DFT results

Calculations on a metal with a share of the trapped electrons at an O vacancy (charge 0) in a-InGaO (In:Ga = 2:1) with HSE06 ΔSCF on r²SCAN geometries (remark: not checked against measurements; a learned potential made the glass; some sites may ionize in a larger cell; some sites aren't minima in HSE06; some sites include a lasting rearrangement of the glass) yield an In 3d XPS binding-energy shift from the element's average in the defect-free film (mean over the 19 sites 5-fold coordinated by O) of -0.39 eV.